Computed values

Q: What does ωB97M-V//r²SCAN+rVV10 give for the reaction ZrI3* + F* → Zr vacancy + ZrFI3(g) at a top Zr atom (originally bonded to 6 F) on amorphous form of ZrF4 (1.39 nm² cell) (remark: not checked against measurements; one site of one small amorphous model)?
A: The etch product desorption energy is 2.04 eV.